CrRhNi2 (No. 22) was studied in mBEEF, where its total magnetic moment per atom equals 0.18 Bohr magnetons per atom.
MgCo2Sn (No. 123) was studied in r²SCAN, where its K_0 equals 145 GPa.
Within r²SCAN, AlPS2Se2 (P1) is found to have a min. optical phonon freq. at Γ (imag. as negative) of 76.15 cm⁻¹, a ⟨ε_∞⟩ of 5.279 and an isotropically averaged refractive index n(λ → ∞) of 2.298.
potassium astatide (No. 194) was studied in PBEsol, where its calculated energy gap equals 3.02 eV.
Zr4CN3 (Cmmm) was studied in revTPSS (remark: doubtful: it includes the strain energy of another functional's geometry), where its formation enthalpy equals -1.70 eV atom⁻¹.
Mn4Fe2GaGe (Pmmm) was studied in PET-OMat-S (machine-learned potential) (remark: doubtful: it relaxed to a cell whose proportions differ from the given one's by over 8%; without LO-TO splitting), where its maximum zone-center phonon frequency (no LO-TO splitting) equals 291 cm⁻¹.
Hf3SSe3Te2 (No. 156) was studied in r2SCAN+D3(BJ), where its volume equals 26.4 Å3/atom.
Within HSE06, BeCd6Se7 (No. 146) is found to have a calculated energy gap of 1.80 eV.
Within HSE06, Y2Mn3RuSi4 (No. 115) is found to have a calculated energy gap of 0.00 eV.
Within PET-OMAD-S (machine-learned potential), RbAuH2S2 (Pm) is found to have a formation enthalpy of -0.36 eV atom⁻¹.
InBP2 (P-4m2) was studied in r²SCAN, where its calculated density equals 4.369 g/cm^3, its avg. NN distance r_NN equals 2.181 Å, its length of lattice vector a equals 3.580 Å, its cell parameter along the c axis equals 5.562 Å and its ⟨d_NN⟩ (B site, 4-fold coordination) equals 2.079 Å.
Within r²SCAN, Ba2Sc2Sn2O (I4/mmm) is found to have a volume of 27.8 Å3/atom.